## Cr2Mo5 [C2/m]
r2SCAN results
mean distance from the Cr site to its 8 nearest neighbours: 2.643 Å

## NiAlNa2O4 [No. 10]
r2SCAN results
remark: not the ground state
shortest distance from Ni to its first shell of neighbours: 1.898 Å
longest distance from Ni to its first shell of neighbours: 2.021 Å

## Zn3Ti2Hf [No. 123]
r2SCAN results
bulk modulus: 124 GPa

## Lu3Ru2Al [P4/mmm], -1.2% biaxial strain in the (001) plane
mBEEF results
density of states within about 0.2 eV of the Fermi level: 0.521 states/eV per atom

## Al2CuCo [No. 139]
revTPSS results
energy of formation: -0.38 eV per atom

## AlHf7C2N2 [No. 25], under biaxial strain of +1.5% in the (001) plane
LAK results
theoretical band gap: 0.00 eV

## Ni2Ba3O6 [No. 139]
MACE-MPA-0 (machine-learned potential) results
volume: 15.9 Å³ per atom

## zircon-type VGdO4
LDA+U+SOC results
net moment: 1.16 μB per atom

## Pt7Ti [No. 139]
r2SCAN results
volume: 15.2 Å³ per atom

## Ga2W3Nb3 [No. 155], under biaxial strain of +1% in the (11-20) plane
r2SCAN results
volume: 16.4 Å³ per atom

## ordered Cs2SeTe0.5S1.5 [No. 1], P1 ordered phase, 25% dissimilar pairs
HSE06 results
lattice constant a: 7.056 Å
lattice constant b: 6.998 Å
lattice constant c: 8.511 Å
density: 3.838 g/cm³
mean distance to the nearest neighbour: 2.804 Å

## Nb2Ta6Zr [No. 164]
PET-OMat-S (machine-learned potential) results
bulk modulus: 159 GPa